First-principles data

Compound & System & Theory & Remark & Result \\
\hline
Si(100)-(2×1):H with one H bonded to each Si of every dimer & band of the symmetric C-H stretch of CH3 bonded to C (6 modes per cell) at the reacting site after the step Si-H* + Mo(NtBu)2(NMe2)2 → Si-Mo(NtBu)2(NMe2)* + HNMe2, in-plane cell area of 1.2 nm² & r²SCAN+rVV10 & the product may have lower forms & intensity-weighted harmonic frequency ΣI_iω_i/ΣI_i 3014 cm^-1; anharmonic wavenumber ν̃_anh (Morse approximation) 2887 cm^-1; vibrational wavenumber in the harmonic approximation with hydrogen exchanged for deuterium 2165 cm^-1 \\
amorphous In-Zn oxide (In:Zn = 2:1) & Zn atom (neighbours O at 1.84, 1.88 and 1.92 Å; nearest metal Zn at 2.71 Å; 2.68 Å from the defect) at an O vacancy (charge +2; the missing O was bonded to 1 In and 3 Zn; nearest metals Zn at 1.8 Å, Zn at 2.0 Å, In at 2.7 Å, Zn at 2.7 Å and In at 3.3 Å) & r²SCAN & not checked against measurements; a learned potential made the glass; without the cell's charged background, about 0.2 eV higher per unit of positive charge; with the core hole its sign may differ & Zn 1s BE shift (initial state only) vs. mean Zn BE of the defect-free film 0.74 eV; initial-state Zn 1s core-level binding energy shift relative to the same atom in the defect-free structure 0.66 eV \\
the reaction Co(acac)3* → Co(CH3C(O)CHC(CH2)O)(acac)2* + H* on Si-terminated CoSi2(111) precovered with 6.1 Co per nm² & 1.49 nm² cell, acac: acetylacetonate & rev-vdW-DF2 & this method missed its lab check on clean surfaces' barriers; the barrier may be too high, as the path starts above the reactants' lowest state & E$_{a}$ from the adsorbed reactant 0.58 eV; transition-state energy referenced to the vapor-phase reactant -1.73 eV; change in apparent activation energy relative to the clean surface, both measured from the gas phase -1.73 eV \\
AlFI$_{2}$* → AlI$_{2}$* + F* on the Al-terminated NiAl(100) surface & - & r²SCAN+rVV10//rev-vdW-DF2 & this method puts whole depositions too far uphill; an adsorbate has partly split & reaction energy with each species adsorbed separately 0.03 eV \\
c-BN & Ti$_{B}$ defect, charge -1, spin 1, about Td symmetry, nucleus: N with 4 B at 1.53 to 1.57 Å, 4.0 Å from the atom with the most spin, mean of 12 alike & HSE & - & smallest-magnitude principal value of the ¹⁴N hyperfine tensor 0.96 MHz; ¹⁴N A-tensor eigenvalue of intermediate magnitude 0.99 MHz; largest-magnitude principal component of the nitrogen-14 hyperfine interaction 1.34 MHz; core-polarization contribution to the ¹⁴N isotropic hyperfine coupling constant -0.02 MHz \\
Si–Ge bond cleavage in SiH$_{2}$(GeH$_{3}$)-GeH$_{3}$ (a cluster model of SiGe) by F⁻ in aqueous solution & 2 additional explicit water molecules, 1 M etchant, associative mechanism & DLPNO-CCSD(T)/CBS//B3LYP-D4 plus ωB97M-V/SMD solvation & this method missed its lab check; no saddle was found, so a constrained structure stands in for it; in ωB97M-V/SMD it lies below a neighboring minimum, so is no barrier from that side & Gibbs free energy change ΔG on going from the separated reactants to the second TS (Si–Ge scission) at 25 °C 53.7 kJ mol⁻¹ \\
β-SiC & Cu$_{Si}$ defect, M$_{tot}$ = 2 μ_B at q = -1, M$_{tot}$ = 1 μ_B at q = -2 & r²SCAN + one-dimensional multiphonon theory with HSE06 coupling & the spin is unsure; from an extrapolated curve; other routes probably dominate; such values missed their lab check badly, and real capture can be far faster & hole capture cross section by direct multiphonon emission at 300 K for the defect in charge state -2 3.4e-23 cm² \\
sapphire (Al$_{2}$O$_{3}$) & (Mg$_{Al}$ + C$_{O}$) complex, charge +1, atom: C with 2 O at 1.55 to 1.59 Å, 2 Al at 2.02 to 2.06 Å and 1 Mg at 2.13 Å, part of the defect & r²SCAN & - & ground-state Bader charge of C -0.52 e \\
Si substitutional at the Ga site of freestanding single-layer GaTe & - & rev-vdW-DF2 & such values missed their lab check & (0/+) donor level above the valence band 1.04 eV; (0/+) donor level below the conduction band 0.41 eV; (+1/0) charge transition level relative to the vacuum level -4.46 eV; (-/0) acceptor level above the valence band 1.60 eV; (-/0) acceptor level below the conduction band -0.15 eV; (0/-1) charge transition level relative to the vacuum level -3.90 eV \\
β-Si$_{3}$N$_{4}$(0001) (6.0 NH$_{2}$/nm², 6.0 NH/nm²) & surface N atom (bonded to 2 H and 2 Si; donating 2 H bonds to N; 1.4 Å below the adsorbate-free surface's top heavy atom) beside the adsorbed product of the step N-WCl4* + N2H4 → N-WCl3(NHNH2)* + HCl (earlier: WCl5 binds at N-H and loses Cl as HCl), surface concentration Γ = 0.67 nm⁻² & HSE06 ΔSCF on r²SCAN+rVV10 geometries & its lab check passed, but had no case like this; the product may have lower forms & N 1s BE (vs. E$_{vac}$ of the adsorbate-free surface, one-point calibration to experiment) 402.92 eV; ΔE$_{B}$(N 1s) relative to the substrate line 2.48 eV \\
vacant Si site near the boundary between SiO$_{2}$ and a Si(111) substrate & in Si, 1.9 Å from interface 1, site coordinated by 4 Si, E$_{F}$ at the Si VBM, chemical potential referenced to Si & HISS & one site in one model; a nearby site is lower; a lower state of another sort isn't counted; not checked against measurements & defect formation energy in charge state 0 3.84 eV; defect formation energy in charge state -1 5.09 eV \\
amorphous InZnO_x (In/Zn = 1/2) & O atom (bonded to 2 In and 2 Zn; 3.20 Å from the defect) at an O vacancy (charge +2; the missing O was bonded to 2 In and 1 Zn; nearest metals In at 2.1 Å, Zn at 2.2 Å, In at 2.3 Å, Zn at 2.6 Å and Zn at 3.2 Å) & HSE06 on r²SCAN geometries & such values missed their lab check; a learned potential made the glass & ¹⁷O quadrupole coupling C_Q (eQV_zz/h) -4.42 MHz \\
Ba-site co-substituted BaTiO$_{3}$ perovskite (1 Bi + 1 Na, 8-f.u. cell) & space group Cm, lowest-energy configuration sampled, fully relaxed at zero pressure & GGA-PBEsol & not checked against measurements; functionals give different space groups & wavenumber of the lowest-lying optic mode at the Brillouin-zone centre (40-atom cell, no LO–TO splitting) 53 cm^-1; highest long-wavelength optical phonon frequency (40-atom cell, no longitudinal-transverse splitting) 791 cm^-1 \\
HF-promoted aqueous hydrolysis of Si(OH)F$_{2}$-F at the Si-F bond & 3 additional explicit water molecules, 1 M etchant, associative mechanism & DLPNO-CCSD(T)/CBS//B3LYP-D4 plus ωB97M-V/SMD solvation & this method missed its lab check & complexation free energy at 25 °C (reactant complex minus separated reactants) 24.2 kJ mol⁻¹; Gibbs free energy change at 25 °C from the separated reactants to transition state 1 (Si-O bond-forming step) 38.7 kJ mol⁻¹ \\
reaction Cu(dmap)* + H* → Cu* + Hdmap* on Al/Cu-terminated θ-CuAl2(101) & Hdmap: 1-dimethylamino-2-propanol, dmap: 1-dimethylamino-2-propoxide & optB88-vdW//rev-vdW-DF2 & the same calculation in rev-vdW-DF2 missed its lab check; the surface itself rearranges; only an estimate, as no saddle converged & barrier height from the separately adsorbed reactants 1.48 eV \\
aqueous cleavage of the Ga-O bond of Ga(OH)2(H2O)-OSn(OH)3 (a cluster model of an oxide of In, Ga, Zn or Sn, such as IGZO or ITO) by acid hydrolysis with H3O⁺ & hydrolysis in 1 M etchant with 3 extra explicit solvent waters & ωB97M-V/C-PCM//B3LYP-D4 & this method missed its lab check; a structure keeps a stray imaginary mode; the metal has fewer neighbors than in many solids, so may react far more easily than its film; the metal may hold too few waters; ωB97M-V's barriers on metals are below measured ones; forms with a further bridge, which can be much lower, were left out & Δ‡G at 25 °C (greatest increase from the reactants or any preceding local minimum) 47.2 kJ mol⁻¹; common logarithm of the transition-state theory (TST) rate per bond per second in 1 molar etchant at 25 °C 4.5 \\